Calculated properties

At the DFT (PBEsol) level, Ir substituting for Fe in hcp Fe (P63/mmc) (1 in 36) (remark: doubtful: the cells may be in different spin or electronic states, so their differences needn't come from the stated change) shows a net spin magnetisation per cell of 0.601 Bohr magnetons.
At the r²SCAN+D3(BJ) level, a neutral Ca interstitial in Ca6ZrSe8 (Fm-3m) (30-atom cell) (remark: doubtful: the moment doesn't fit the electron count, so bands are partly filled on this k-mesh) shows a net spin magnetisation per cell of 1.768 Bohr magnetons and a maximum spin magnetic moment on a single atom of 0.692 Bohr magnetons.
At the r²SCAN+D3(BJ)-ATM level, a Li-on-Cu substitution (4-fold site) in Y2Cu2O5 (#62) (1 in 8) shows a net spin magnetisation per cell of 1.999 Bohr magnetons and a maximum spin magnetic moment on a single atom of 0.553 Bohr magnetons.
According to r²SCAN+D3(BJ), a neutral As vacancy in InAl3As2Sb2 (#35) (32-atom cell) (remark: doubtful: the moment doesn't fit the electron count, so bands are partly filled on this k-mesh) has a net spin magnetisation per cell of 0.778 Bohr magnetons and a maximum spin magnetic moment on a single atom of 0.088 Bohr magnetons.
At the DFT-LDA level, a neutral Br vacancy in AlBrI2 (#8) (36-atom cell) shows a net spin magnetisation per cell of 1 Bohr magnetons and a maximum spin magnetic moment on a single atom of 0.714 Bohr magnetons.
At the DFT-LDA level, a neutral In vacancy (next to 4 Sb) in In2Al2AsSb3 (Pm) (32-atom cell) (remark: doubtful) shows a net spin magnetisation per cell of 0.429 Bohr magnetons and a maximum spin magnetic moment on a single atom of 0.045 Bohr magnetons.
According to r²SCAN-L, a Pt-on-Mg substitution (site 2 of 2) in dimagnesium silicate (#164) (1 in 12) has a net spin magnetisation per cell of 2 Bohr magnetons and a maximum spin magnetic moment on a single atom of 1.345 Bohr magnetons.
At the AM05 level, neutral interstitial Te in CaMo6Te6 (#174) (26-atom cell) (remark: doubtful: the moment doesn't fit the electron count, so bands are partly filled on this k-mesh) shows a net spin magnetisation per cell of 0.992 Bohr magnetons and a maximum spin magnetic moment on a single atom of 0.261 Bohr magnetons.